| formula | symmetry | method | bulk modulus B [GPa] | observed |
|---|---|---|---|---|
| Bi3SbS6 | R3m | DFT-LDA | 48 | - |
| lithium bismuth niobium oxide Li2BiNbO6 | R3 | SevenNet-0 (machine-learned potential) | 82 | - |
| ScHf3Al12 | P4mm | SevenNet-l3i5 (machine-learned potential) | 99 | - |
| sulphur | Pm-3m | PET-OMat-S (machine-learned potential) | 90 | S (Fddd): bulk modulus 7.61 GPa (298 K) |